First-principles data

transition-state theory on rev-vdW-DF2//r2SCAN+rVV10 gives (cyclopentadienyl)indium adsorbed on clean (110) surface of molybdenum (1.12 nm² supercell, gas pressure 10 Pa) (remark: this method missed its lab check on desorption; the adsorbed molecule has a nearly broken bond) a log10 of the equilibrium fractional coverage by the intact molecule, ignoring reactions (250 °C) of 0.0. scalar-relativistic r2SCAN gives the Zr + Nb system (two neutral atoms in free space) (lowest unrestricted SCF solution located) a net number of unpaired spins (0.8 Å apart) of 1, a net number of unpaired spins (0.9 Å apart) of 1, a net number of unpaired spins (1 Å apart) of 1, a net number of unpaired spins (1.1 Å apart) of 1, a net number of unpaired spins (1.2 Å apart) of 1 and a net number of unpaired spins (1.3 Å apart) of 1. HSE06 on r2SCAN geometries predicts that the 102 O atoms in amorphous In-Ga-Zn oxide (In:Ga:Zn = 1:4:1) (defect-free, quenched sample 1) (remark: such values missed their lab check; a learned potential made the glass) has a mean size of the quadrupole coupling C_Q of ¹⁷O (over all) of 4.68 MHz, a mean size of the quadrupole coupling C_Q of ¹⁷O (over the 79 bonded to 3 metals) of 5.20 MHz and a mean size of the quadrupole coupling C_Q of ¹⁷O (over the 23 bonded to 4 metals) of 2.90 MHz. RPBE gives L12 Ag3Mg [Pm-3m] (remark: not checked against measurements) a product ρλ of resistivity and mean free path (constant mean free path) of 8.92 ×10⁻¹⁶ Ω m². HSE predicts that Co_i in c-boron monophosphide (remark: a lower state may be missing; this method missed its lab check) has a highest stable charge of 1 e. r2SCAN+rVV10 gives a fluorinated rutile SnO2(110) slab (initially 4.7 terminal F nm⁻² and 4.7 μ-F nm⁻²) with 4.7 O nm⁻² exchanged for 2 F each (1.29 nm² surface cell) (remark: a rebuilt layer, which a real surface needn't reach; sensitive to the slab's thickness) a mean Bader charge before the modification (lifted surface Sn bonded to 2 F of the added atoms) of 2.68 e, a mean Bader charge after the modification (lifted surface Sn bonded to 2 F of the added atoms) of 2.77 e, a mean length of the intact back bonds to F, O before the modification (lifted surface Sn bonded to 2 F of the added atoms) of 2.059 Å and a mean length of the intact back bonds to F, O after the modification (lifted surface Sn bonded to 2 F of the added atoms) of 2.092 Å. ωB97M-V//ωB97X-D3(BJ) gives gaseous SiHFBr (name: bromofluorosilyl radical) a root-mean-square radius of the orbital emptied by vertical ionization of 1.7 Å. r2SCAN+rVV10 gives Mg and Ti co-doped wurtzite AlN (16.7% and 16.7% of cation sites, respectively) ((0001)-oriented film at +3% biaxial strain, single Al32Mg8Ti8N48 special quasirandom structure, monodomain) (remark: this method missed its lab check; functionals disagree widely) a piezoelectric constant d33,f of a clamped film (along its normal) of 20.37 pm/V.